{"formula": "Mo(C₂H₅)I₃(a) → Mo(C₂H₄)I₃(a) + H(a) on the Mo(110) facet", "xc": "harmonic transition-state theory on rev-vdW-DF2", "remark": "this method missed its lab check on barriers", "log10 of the forward rate constant in s⁻¹ at 200 °C": 7.3, "log10 of the forward rate constant in s⁻¹ at 300 °C": 8.2, "log10 of the forward rate constant in s⁻¹ at 400 °C": 8.8, "log10 of the reverse rate coefficient in s⁻¹ per surface site at 300 °C, for unit coverages of the reacting species": 1.4}
{"formula": "the reaction Ru(CH2CHCH2)(cod)* → Ru(cod)* + CH2CHCH2* on Ru(0001)", "case": "cod: 1,5-cyclooctadiene", "xc": "harmonic transition-state theory on RPBE//rev-vdW-DF2", "remark": "the saddle has no imaginary mode on a rigid slab", "log10 of the forward rate constant in s⁻¹ at 200 °C": 12.8, "log10 of the forward rate constant in s⁻¹ at 300 °C": 13.0, "log10 of the forward rate constant in s⁻¹ at 400 °C": 13.1, "log10 of the reverse rate coefficient in s⁻¹ per surface site at 300 °C, for unit coverages of the reacting species": 8.6}
{"formula": "CH₃CH₂CH₂(a) → CH₃CHCH₂(a) + H(a) on the Rh(211) facet", "xc": "harmonic transition-state theory on rev-vdW-DF2", "remark": "this method missed its lab check on barriers", "log10 of the forward rate constant in s⁻¹ at 200 °C": 12.6, "log10 of the forward rate constant in s⁻¹ at 300 °C": 12.6, "log10 of the forward rate constant in s⁻¹ at 400 °C": 12.6, "log10 of the reverse rate coefficient in s⁻¹ per surface site at 300 °C, for unit coverages of the reacting species": 7.3}
{"formula": "reaction ZrCl3* → ZrCl2* + Cl* on Si-terminated ZrSi2(021) (axes c < a < b)", "xc": "harmonic transition-state theory on optB88-vdW//rev-vdW-DF2", "remark": "the same calculation in rev-vdW-DF2 missed its lab check on barriers", "log10 of the forward rate constant in s⁻¹ at 200 °C": 2.7, "log10 of the forward rate constant in s⁻¹ at 300 °C": 4.5, "log10 of the forward rate constant in s⁻¹ at 400 °C": 5.7, "log10 of the reverse rate coefficient in s⁻¹ per surface site at 300 °C, for unit coverages of the reacting species": 5.3}
{"formula": "scission of a ring bond in cyclo[CCH(O)CH₂CH₂CCHCH₂CH]*, yielding CCHCH₂CHCCH₂CH₂CHO*, on Ir(111)", "xc": "harmonic transition-state theory on optB88-vdW//rev-vdW-DF2", "remark": "the same calculation in rev-vdW-DF2 missed its lab check on barriers", "log10 of the forward rate constant in s⁻¹ at 200 °C": 4.6, "log10 of the forward rate constant in s⁻¹ at 300 °C": 6.2, "log10 of the forward rate constant in s⁻¹ at 400 °C": 7.4, "log10(k_−1/s⁻¹), reverse step, T = 300 °C": 5.3}